We ran r2SCAN on Heusler MnFe₂Si and found that its DOS near EF (about ±0.4 eV) is 0.722 states/eV per atom, its spin polarization near EF is 93.95 % and its highest spin magnetic moment among all atomic sites is 2.831 Bohr magnetons.

We ran MACE-MPA-0 (machine-learned potential) on AlInGe2O7 (Imma) and found that its max. Γ phonon freq. (computed cell) is 892.3 1/cm.

When the Cu_Zn defect in ScAg₂ZnF₇ (Imm2) (1 in 4) is calculated with PBEsol, the M_tot per cell is 1 Bohr magnetons and the highest spin magnetic moment among all atomic sites is 0.720 Bohr magnetons.

When a (110)-oriented Pt₅Pd₃ surface (P4/mmm) (9.8 Å film) is calculated with PBEsol, the DOS near EF (about ±0.2 eV) is 1.828 states/eV per atom.